Calculated properties

| Crystal | System | Theory | Remark | Quadrupole coupling C_Q of ¹¹⁵In [MHz] |
|---|---|---|---|---|
| underdense amorphous InGaZnO4 of density 5.24 g/cm³ | In atom (bonded to 4 O; to 5 O without the defect; 3.78 Å from the defect) at an O vacancy (charge 0; the missing O was bonded to 1 In, 1 Ga and 1 Zn; nearest metals Ga at 1.4 Å, Zn at 1.8 Å, In at 2.2 Å, Zn at 3.0 Å and In at 3.5 Å) | HSE06 on r2SCAN geometries | such values missed their lab check, which had only other elements; a learned potential made the glass | 209 |